First-principles data

## MnSeO3 (space group Cc)
r2SCAN+U results
ρ: 3.96 g cm⁻³
decomposition energy (negative if stable): 33 meV atom⁻¹

## YAuO2 (space group R-3m)
DFT-r2SCAN results
ρ: 8.00 g cm⁻³
decomposition energy (negative if stable): 60 meV atom⁻¹
cohesive energy: 5.75 eV per atom

## Mn3Pd4Sn (space group I4/mmm)
DFT-r2SCAN results
ρ: 9.38 g cm⁻³
cohesive energy: 4.16 eV per atom
N(EF): 0.475 per eV per atom

## CaInI3 (space group Cmcm)
r2SCAN+rVV10 results
ρ: 4.59 g cm⁻³
decomposition energy (negative if stable): 15 meV atom⁻¹
cohesive energy: 3.15 eV per atom

## Sm2Zn6As7 (space group R-3m)
DFT-r2SCAN results
ρ: 6.03 g cm⁻³
decomposition energy (negative if stable): 12 meV atom⁻¹
N(EF): 0.14 per eV per atom

## L21 Fe2MnAl
DFT-PBE results
ρ: 7.06 g cm⁻³
decomposition energy (negative if stable): -4 meV atom⁻¹
cohesive energy: 4.48 eV per atom

## TlVCl3 (space group P63/mmc)
r2SCAN+U results
ρ: 4.74 g cm⁻³

## RbNaTiO3 (space group C2/c)
r2SCAN+rVV10 results
ρ: 3.86 g cm⁻³
decomposition energy (negative if stable): -20 meV atom⁻¹
cohesive energy: 5.28 eV per atom

## LiBe2GaS4 (space group Pc)
DFT-PBE results
ρ: 2.71 g cm⁻³
cohesive energy: 4.02 eV per atom

## K6CrSbTe3 (space group P63mc)
r2SCANh results
ρ: 2.99 g cm⁻³

## Ti3OS (space group Pnma), no spin
DFT-PBE results
ρ: 5.04 g cm⁻³
cohesive energy: 6.02 eV per atom
N(EF): 0.75 per eV per atom

## CsMnFeF6 (space group Imma)
r2SCAN+U results
ρ: 3.98 g cm⁻³
decomposition energy (negative if stable): -18 meV atom⁻¹